Crystal  Symmetry  Case  Functional  Remark  Result
Ta₄Co₅ intermetallic  I4/mmm  (100) surface plane, film 16.0 angstroms in thickness  MVS  -  work function 3.84 eV
AgPb₂ClBr₄  C2/m  -  DFT (r2SCAN)  -  shear sound speed (polycrystalline) 1.359 km/s; Debye temperature from elastic constants 149.0 K
HfCrSi (hafnium chromium silicide)  Pnma  (010) surface plane, film 5.1 angstroms in thickness  r²SCAN+rVV10  doubtful: the run may have ended in a false, metastable or unconverged electronic or spin state  net spin moment 0.93 μB per atom
Mg₂Al₂Se₃Te₂  P3̄m1  -  HSE06+D3  -  volume per atom 25.9 Å^3/atom
La₇YCo₃ intermetallic  P3  neutral antisite yttrium on the lanthanum sublattice (site 3 of 3), relative to the pure elements, supercell of 33 atoms  mBEEF  doubtful: it includes the strain energy of another functional's geometry  formation energy -0.03 eV
SrSnF₆ (strontium tin fluoride)  Fm3̄m  (001) surface plane, film 4.4 angstroms in thickness  DFT-PBEsol  -  specific surface energy 0.31 J m-2
SnGe₄Si  P1  indium dopant on a tin site (next to 2 Ge and 2 Si), on 1 of 4 sublattice sites  r²SCAN+rVV10+SOC  doubtful: it includes the strain energy of another functional's geometry  substitutional energy 0.42 eV
TiNiGa intermetallic  P6̄2m  -  SevenNet-0 (machine-learned potential)  -  ΔE_f -0.59 eV/atom
indium bismuthide(101)  P4/nmm  film 6.9 angstroms in thickness  hybrid DFT (HSE06)  -  work function 4.05 eV
CaIrCoSi₂ (calcium iridium cobalt silicide)  I4̄m2  (100) surface plane, film 7.9 angstroms in thickness  hybrid DFT (HSE06)  -  work function 4.16 eV
Hf₂CSb  R3̄m  -  r²SCAN+rVV10  -  volume per atom 17.4 Å^3/atom
TaPtSe₃Te  Cm  two-dimensional crystal, 1 monolayer  HSE06+D3(BJ)  doubtful  work function 4.26 eV